The etch step (*Ge)2(*GeH)GeF + HF(g) + H2O(g) → (*Ge)2GeF2 + *GeH2 + H2O(g) (HF breaking the Ge-Ge dimer bond, with H2O as the proton's relay) on hydrogen-passivated Ge(100)-2×1 surface with one hydrogen atom on each dimer atom (periodic slab with a lateral area of 1.28 nm²) was studied in RPBE//r²SCAN+rVV10 (remark: not checked against measurements), where its ΔE_ads of the co-adsorbed reactant pair (negative if favorable) equals -0.40 eV, its ΔE (separated reactants → separated products) equals -0.17 eV, its relative energy of the adsorbed product state (separated reactants = 0) equals -0.16 eV and its energy required to desorb the volatile reaction product equals 0.00 eV.
Within DFT (LDA), perovskite-phase SrTiO3 with Mg occupying 1 of the Ti sites and La occupying 2 of the Sr sites in 4 formula units (zero-stress geometry in P1, lowest-energy atomic arrangement found, axes chosen so that apc ≤ bpc ≤ cpc) (remark: not checked against measurements; the cell is polar, so this may be a frozen ferroelectric's response; omits the quantum motion that keeps real SrTiO3 non-polar; includes local shifts around the defects) is found to have a P_ion (formal charges) of 8.7 μC cm⁻².
Within PBEsol ΔSCF on r²SCAN+rVV10 geometries, an N atom (in CH3N; bonded to C, and to 3 Ru of the surface) of the adsorbed product of the step NMe2* → NMe* + CH3* (earlier: NMe2 is adsorbed alone) on bare Ru(0001) surface (θ = 0.99 nm⁻²) (remark: not checked against measurements; the product may have lower forms) is found to have a core-level N 1s binding-energy shift (relative to N bonded to H and 2 C in gaseous HNMe2, after adding the adsorbate-free surface's work function) of -1.71 eV.
Within HSE06-D3(BJ)//r²SCAN+rVV10, the reaction O-[C3H9Si]* + Ru(EtCp)2 → O-Ru(EtCp)* + [C3H9Si]EtCp (Ru(EtCp)2 = bis(ethylcyclopentadienyl)ruthenium) at a full inhibitor layer of (dimethylamino)trimethylsilane (bound by SiMe3(NMe2) + H* → SiC3H9* + C2H7N; 3.0 per nm²) on hydroxylated monoclinic ZrO2(-111) with 4.5 bridging OH nm⁻² (lateral cell area: 1.33 nm²) (remark: not checked against measurements; from a constrained structure, not a true saddle) is found to have an ETS relative to the separated reactants of 5.90 eV and a barrier height measured from the adsorbed state of 6.56 eV.
A B atom (in B2H5; bonded to 4 H and B) of the adsorbed product of the step O-H* + B2H6 → O-B2H5* + H2 on α-cristobalite SiO2(101) surface with 4.9 single silanol groups per nm² (θ = 0.61 nm⁻²) was studied in HSE06 ΔSCF on r²SCAN+rVV10 geometries (remark: not checked against measurements; the product may have lower forms), where its ΔBE(B 1s) vs. B bonded to 4 H and B in B2H6(g) equals -1.20 eV.
The reaction [C4H9O3P]H* + HfCl4 → [C4H9O3P]HfCl3* + HCl at a full inhibitor layer of butylphosphonic acid (bound by BuPO3H2 → PC4H10O3* + ½ H2; 5.9 per nm²) on bare Mo(110) (1.54 nm² cell, gas at 10 Pa) was studied in transition-state theory on rev-vdW-DF2//r²SCAN+rVV10 (remark: not checked against measurements; from a constrained structure, not a true saddle; with estimated vibrations), where its log k (base 10, k in s⁻¹) for the surface reaction from the adsorbed state at 250 °C equals -32.0.
gaseous GaHCl⁻ (singlet, anion of: chlorohydridogallium) was studied in ωB97X-D3(BJ), where its zero-point energy equals 0.138 eV.
Within DD-r²SCAN, substitutional Nb (NbSi) in diamond cubic silicon (net spin moment: 1 μB for charge 0, 2 μB for charge -1) is found to have a configuration coordinate displacement ΔQ for the 0/-1 transition of 0.62 amu^½ Å and a max. atomic displacement, 0/-1 of 0.02 Å.